monoclinic GeMoSi<sub>2</sub>Te<sub>3</sub>O<sub>2</sub>F<sub>16</sub> (space group C2, #5); DD-r2SCANH with spin-orbit coupling; smallest vertical gap relative to the band gap E<sub>g</sub>, both from DD-r2SCANH 0.00 eV